Computed values

At the HSE06 level, BTe in Fmm2, No. 42 (+3.38% shear strain between [010] and [100]) (remark: doubtful) shows a mean electron mass of 0.36 m_e. At the rVV10 level, Cu2RhCl6 in R-3 shows a net moment of 0.10 μB/atom. At the r2SCAN level, Mg2YAsO6 in R3, No. 146 (R3 order with 23% unlike pairs) shows an energy relative to the R3 order with 100% unlike pairs of 1.995 meV/atom. At the MACE-MPA-0 (machine-learned potential) level, CsNa2Sb in Fm-3m, No. 225 shows a shear modulus (Hill average) of 5.12 GPa, a Young's modulus (Hill average) of 13.90 GPa, an elastic constant C11 of 32.19 GPa, an elastic constant C12 of 8.40 GPa, an elastic constant C44 of 2.67 GPa and a Poisson's ratio (Hill average) of 0.358. According to r2SCAN, Sc2PdPt in P4/mmm, No. 123 has an energy of formation of -1.14 eV/atom. According to r2SCAN, MnPb2 in I4/mcm, No. 140 (on the lattice of MnSn2) has a density of states within about 0.4 eV of the Fermi level of 0.626 states/eV per atom, a spin polarisation near the Fermi level of -37.54 % and a largest spin moment on one atom of 3.825 μB. At the HSE12s level, a nanosheet of Mo2S2SeTe (+2.4% biaxial strain in its plane) shows a theoretical smallest direct gap of 1.509 eV. At the PET-MAD-S 1.6 (machine-learned potential) level, Rb2CaMgSb2 in P-4m2, No. 115 shows a lowest optical phonon at the zone centre (negative if imaginary) of 59.29 cm⁻¹. At the rVV10 level, C5H5BrIN in P2_1/m, No. 11 (remark: doubtful) shows a hole mass (harmonic mean over directions) of 3.916 m_e. According to rVV10, C4H6N2Te2Ge in Pmmn, No. 59 (remark: doubtful: it relaxed to a cell whose proportions differ from the given one's by over 8%) has a hole mass (harmonic mean over directions) of 1.517 m_e, a shear modulus (Hill average) of 3.52 GPa, a Young's modulus (Hill average) of 9.35 GPa and a Poisson's ratio (Hill average) of 0.327. At the Stillinger-Weber (force field) level, Cd2Hg4S3Se3 in P3m1, No. 156 (+3.6% biaxial strain in the (0001) plane) shows a volume of 27.6 Å³/atom. According to MS-PBEl, Ba2NbMoO6 in Fm-3m (at 10 GPa) (remark: not the ground state; doubtful: the cell isn't fully relaxed) has a density of states within about 0.2 eV of the Fermi level of 0.321 states/eV per atom, a spin polarisation near the Fermi level of 41.36 % and a largest spin moment on one atom of 1.339 μB. At the r²SCAN+D3(BJ) level, Ag2SnCl6 in R-3, No. 148 shows a mean electron mass of 0.63 m_e. According to r2SCAN, C16H16N2Se4 in P-1, No. 2 (remark: doubtful: it includes the strain energy of another functional's geometry) has an energy of formation of 0.03 eV/atom. According to GW (G0W0 from HSE06), HfSeHBr in R3m, No. 160 has a theoretical band gap of 3.24 eV. According to LDA, Ta3NbN4 in Imm2, No. 44 (+1% biaxial strain in the (010) plane) has a density of states within about 0.2 eV of the Fermi level of 0.058 states/eV per atom. At the r2SCAN level, Mg6Te5Se in C2/m, No. 12 shows a volume of 25.3 Å³/atom. At the OFR2 level, Ag2FeCuBi2O8 in P-4, No. 81 shows a net moment of 0.22 μB/atom. According to CHGNet 0.3.0 (machine-learned potential), Cu2CrGeSe4 in I-42m, No. 121 (+3% biaxial strain in the (001) plane, other dimensions held) has an energy relative to the unstrained cell of 13.62 meV/atom and a mean in-plane stress, positive in tension of 3.037 GPa. As measured, H2MnO2 (trigonal, P-3m1) has an ordered moment of 4.9 μB (for Mn, 4.2 K). At the r²SCAN+rVV10 level, H2MnO2 in C2/m, No. 12 shows a largest spin moment on one atom of 4.555 μB. According to PBEsol, Hf2Ge2TiO10 in R3m, No. 160 has a theoretical smallest direct gap of 1.570 eV. At the r2SCAN level, RhAg3Cu4 in P2/m, No. 10 (+1.6% biaxial strain in the (001) plane) shows a longest distance from Ag to its first shell of neighbours of 2.814 Å and a strain normal to the (001) plane of -1.350 %. According to r2SCAN, Sr3Ca3HfO8 in C2/m, No. 12 has a mean electron mass of 0.68 m_e. According to r²SCAN+rVV10, Ba3FeTa2O9 in P-3m1, No. 164 (-1.5% biaxial strain in the (0001) plane) (remark: doubtful: the run may have ended in a false, metastable or unconverged electronic or spin state) has a density of states within about 0.4 eV of the Fermi level of 0.166 states/eV per atom and a spin polarisation near the Fermi level of -99.90 %.